First-principles data

(0001) facet of LaF3, reaction La* + 3 F* + 2 Si(CH3)3(OCH3)(g) → La vacancy + LaF(OCH3)2(g) + 2 SiF(CH3)3(g) at a top La atom (originally bonded to 9 F), 1.33 nm² cell
functional: RPBE//r2SCAN+rVV10
remark: r2SCAN+rVV10 missed its lab check on which materials etch
overall ΔE per removed atom: 3.15 eV

β-phase ZrF4(100), reaction Zr* + 4 F* + 4 CH4(g) → Zr vacancy + Zr(CH3)4(g) + 4 HF(g) at a top Zr atom (originally bonded to 6 F), 1.54 nm² cell
functional: rev-vdW-DF2//r2SCAN+rVV10
remark: r2SCAN+rVV10 missed its lab check on which materials etch
overall ΔE per removed atom: 12.38 eV

clean In2O3(111) surface of the bixbyite phase, reaction In* + 3 CH3OH(g) → In vacancy holding 3 H + In(OCH3)3(g) at a top In atom (originally bonded to 5 O), 1.78 nm² cell
functional: r2SCAN+rVV10
remark: this method missed its lab check on which materials etch
overall ΔE per removed atom: 1.63 eV

(110) facet of ZnF2, reaction Zn* + 2 F* + 2 Si(CH3)3(OCH3)(g) → Zn vacancy + Zn(OCH3)2(g) + 2 SiF(CH3)3(g) at a top Zn atom (originally bonded to 5 F), 1.65 nm² cell
functional: r2SCAN+rVV10
remark: this method missed its lab check on which materials etch
overall ΔE per removed atom: 3.71 eV

5-fold site on the GaF3(01-12) surface, reaction Ga* + 3 F* + 3 CH4(g) → Ga vacancy + Ga(CH3)3(g) + 3 HF(g) at a top Ga atom (originally bonded to 5 F), 2.01 nm² cell
functional: rev-vdW-DF2//r2SCAN+rVV10
remark: r2SCAN+rVV10 missed its lab check on which materials etch
overall ΔE per removed atom: 6.57 eV

clean β-Ga2O3(010), reaction Ga* + 3 HCl(g) + 2 PMe3(g) → Ga vacancy holding 3 H + GaCl3(PMe3)2(g) at a top Ga atom (originally bonded to 3 O), 1.37 nm² cell
functional: RPBE//r2SCAN+rVV10
remark: not checked against measurements; the surface is metastable, as it has a lower form
overall ΔE per removed atom: -5.26 eV

β-phase ZrF4(-111), reaction Zr* + 4 F* + SiBr4(g) → Zr vacancy + ZrF3Br(g) + SiFBr3(g) at a top Zr atom (originally bonded to 6 F), 1.80 nm² cell
functional: ωB97M-V//r2SCAN+rVV10
remark: r2SCAN+rVV10 missed its lab check on which materials etch
overall ΔE per removed atom: 2.42 eV

clean w-ZnO(10-10), reaction Zn* + 2 Htfac(g) → Zn vacancy holding 2 H + Zn(tfac)2(g) (tfac = trifluoroacetylacetonate) at a top Zn atom (originally bonded to 3 O), 1.34 nm² cell
functional: r2SCAN+rVV10
remark: this method missed its lab check on which materials etch
overall ΔE per removed atom: -0.97 eV

solid copper (space group Fm-3m), etch reaction Cu(s) + HCl(g) + CNCH3(g) → CuCl(CNCH3)(g) + 0.5 H2(g)
functional: r2SCAN+rVV10
overall ΔE per removed atom: -0.28 eV

bulk solid phase of HfF4 (space group C2/c), etch reaction HfF4(s) + 2 CH3SH(g) → HfF2(SCH3)2(g) + 2 HF(g)
functional: ωB97M-V//r2SCAN+rVV10
remark: only r2SCAN+rVV10 has a lab check's verdict
overall ΔE per removed atom: 4.65 eV

a-Al2O3 with 7.2 F/nm², reaction Al* + 3 F* + 2 HCl(g) → Al vacancy + AlFCl2(g) + 2 HF(g) at a top Al atom (originally bonded to 2 O and 2 F), 1.11 nm² cell
functional: rev-vdW-DF2//r2SCAN+rVV10
remark: r2SCAN+rVV10 missed its lab check on which materials etch; one patch of a glass that a learned potential made; the surface is metastable, as it has a lower form
overall ΔE per removed atom: 3.24 eV

bulk solid phase of AlF3 (space group R-3c), etch reaction AlF3(s) + 2 CH4(g) → AlF(CH3)2(g) + 2 HF(g)
functional: RPBE//r2SCAN+rVV10
remark: only r2SCAN+rVV10 has a lab check's verdict
overall ΔE per removed atom: 5.36 eV

a-HfO2 with 6.7 F/nm², reaction Hf* + 4 F* + 4 CH4(g) → Hf vacancy + Hf(CH3)4(g) + 4 HF(g) at a top Hf atom (originally bonded to 5 F and 1 O), 1.19 nm² cell
functional: ωB97M-V//r2SCAN+rVV10
remark: r2SCAN+rVV10 missed its lab check on which materials etch; one patch of a glass that a learned potential made; the surface is metastable, as it has a lower form
overall ΔE per removed atom: 14.07 eV

YF3(010), reaction Y* + 3 F* + H2(g) → Y vacancy + YHF2(g) + HF(g) at a top Y atom (originally bonded to 8 F), 1.66 nm² cell
functional: RPBE//r2SCAN+rVV10
remark: r2SCAN+rVV10 missed its lab check on which materials etch
overall ΔE per removed atom: 5.79 eV

glassy AlOF, reaction Al* + 3 F* + 2 SiCl4(g) → Al vacancy + AlFCl2(g) + 2 SiFCl3(g) at a top Al atom (originally bonded to 4 F and 2 O), in a rebuilt form of the surface, 1.39 nm² cell
functional: ωB97M-V//r2SCAN+rVV10
remark: r2SCAN+rVV10 missed its lab check on which materials etch; one site of one small amorphous model
overall ΔE per removed atom: 4.78 eV

glassy HfOF2, reaction Hf* + 4 F* + 2 CH4(g) → Hf vacancy + HfF2(CH3)2(g) + 2 HF(g) at a top Hf atom (originally bonded to 6 F), 1.39 nm² cell
functional: HSE06-D3(BJ)//r2SCAN+rVV10
remark: r2SCAN+rVV10 missed its lab check on which materials etch; one site of one small amorphous model
overall ΔE per removed atom: 6.99 eV

NiCl2(10-14), reaction Ni* + 2 Cl* + 2 CH3CN(g) → Ni vacancy + NiCl2(CH3CN)2(g) at a top Ni atom (originally bonded to 5 Cl), 1.44 nm² cell
functional: HSE06-D3(BJ)//r2SCAN+rVV10
remark: not checked against measurements; another spin state is close in energy
overall ΔE per removed atom: 1.66 eV

fluorinated (-111) surface of monoclinic HfO2 with 18.3 F atoms per nm², reaction Hf* + 4 F* + 2 H2(g) → Hf vacancy + HfH2F2(g) + 2 HF(g) at a top Hf atom (originally bonded to already come out onto the surface, 6.3 Å from its site, and has 6 F), in a rebuilt form of the surface, 1.31 nm² cell
functional: ωB97M-V//r2SCAN+rVV10
remark: r2SCAN+rVV10 missed its lab check on which materials etch; the surface has many rebuilt forms, and lower ones may exist; the surface is metastable, as it has a lower form
overall ΔE per removed atom: 7.14 eV

bulk solid phase of InF3 (space group R-3c), etch reaction InF3(s) + 2 HI(g) → InFI2(g) + 2 HF(g)
functional: ωB97M-V//r2SCAN+rVV10
remark: only r2SCAN+rVV10 has a lab check's verdict
overall ΔE per removed atom: 1.49 eV

bulk solid phase of CuI (space group F-43m), etch reaction CuI(s) + TMEDA(g) → CuI(TMEDA)(g) (TMEDA = tetramethylethylenediamine)
functional: ωB97M-V//r2SCAN+rVV10
remark: only r2SCAN+rVV10 has a lab check's verdict
overall ΔE per removed atom: 0.41 eV

(001) facet of SnF4, reaction Sn* + 4 F* + 2 Al(CH3)3(g) → Sn vacancy + SnF2(CH3)2(g) + 2 AlF(CH3)2(g) at a top Sn atom (originally bonded to 6 F), 1.65 nm² cell
functional: rev-vdW-DF2//r2SCAN+rVV10
remark: r2SCAN+rVV10 missed its lab check on which materials etch
overall ΔE per removed atom: -0.02 eV

MgF2(110), reaction Mg* + 2 F* + 2 Al(CH3)3(g) → Mg vacancy + Mg(CH3)2(g) + 2 AlF(CH3)2(g) at a top Mg atom (originally bonded to 5 F), 1.58 nm² cell
functional: ωB97M-V//r2SCAN+rVV10
remark: r2SCAN+rVV10 missed its lab check on which materials etch
overall ΔE per removed atom: 5.84 eV

bulk solid phase of CaF2 (space group Fm-3m), etch reaction CaF2(s) + 2 CH4(g) → Ca(CH3)2(g) + 2 HF(g)
functional: RPBE//r2SCAN+rVV10
remark: only r2SCAN+rVV10 has a lab check's verdict
overall ΔE per removed atom: 8.58 eV

bulk CuCl (space group F-43m), etch reaction CuCl(s) + CH3COOH(g) → Cu(CH3COO)(g) + HCl(g)
functional: RPBE//r2SCAN+rVV10
remark: only r2SCAN+rVV10 has a lab check's verdict
overall ΔE per removed atom: 2.18 eV